As2Ga3P (Imm2); LDA; bulk elastic modulus: 79 GPa
GeSi2 (Imm2), at 2 gigapascals; PBE; calculated direct band gap: 1.012 eV
CsMoO3 (cesium molybdenum oxide) (Pm-3m), lattice fixed to that of CsMoF3; LAK; magnetization M: 0.1 μB/atom
ordered Sn0.25Si0.25Ge0.5 (Cm); PBEsol; volume: 25 Å³ per atom
ordered Nb0.5Ta0.5SSe (P3m1), ε_biax = +3% in the (0001) plane; LDA (VWN); density of states within about 0.2 eV of the Fermi energy: 0.872 states/eV per atom
AsCaIMg (Pmm2); GW (G0W0 from PBE); calculated direct band gap: 2.338 eV
GeHfO6Zn2 (R3); PBEsol; reciprocal of the direction-averaged inverse hole effective mass: 3.511 m₀
smithsonite (ZnCO3) (R-3c), at 15 GPa; PBE; reciprocal of the direction-averaged inverse hole effective mass: 1.609 m₀
Zr2V (P-6m2); PBEsol (remark: doubtful); average vF: 2.526 10⁵ m/s
CdI2-type I2Mg; r2SCAN+SOC; calculated bandgap: 3.8 eV
CoGePt3Si3 (Pm), ε_biax = -2% in the (010) plane; r2SCAN+rVV10; density of states within about 0.2 eV of the Fermi energy: 0.243 states/eV per atom; E_strained − E_unstrained: 9.381 meV/atom; average in-plane stress (tensile positive): -5.396 GPa
C2Si (P-3m1), ε_biax = +1% in the (0001) plane; PET-OMAD-S (machine-learned potential); volume: 9 Å³ per atom
ZrCo3B2 (zirconium cobalt boride) (P6/mmm); SevenNet-l3i5 (machine-learned potential); ΔHf: -0.6 eV per atom
In2GaN3 (indium gallium nitride) (Cm), ε_[001] = -1.2%, uniaxial; PBE; volume: 14 Å³ per atom
Mn6CuAl intermetallic (P4/mmm), lattice fixed to that of Ni6CuAl; PBEsol (remark: doubtful); density of states within about 0.2 eV of the Fermi energy: 1.152 states/eV per atom; spin polarisation of the electronic states near the Fermi level: 36.67 %; highest spin magnetic moment among all atomic sites: 1.666 μ_B
SrAl2Si2 (strontium aluminum silicide) (P-3m1); rSCAN; ΔHf: -0.4 eV per atom